bare Ru(0001) surface, surface Ru atom (bonded to 9 Ru, and to F of the adsorbate; level with the adsorbate-free surface's top heavy atom; one of 6 alike) beside reacted F2 (split into 2 × F (on Ru)), surface coverage 0.99 nm⁻²; r2SCAN+rVV10 (remark: other products may be lower); length of the shortest ruthenium–ruthenium bond 2.57 Å; largest bonded Ru–Ru distance 2.74 Å; interatomic distance of the Ru-F bond (substrate to adsorbate) 2.25 Å